## PbCsI2Br [Pmmm], starting from the P21/m structure
HSE06@PBE results
calculated electronic band gap: 2.8 eV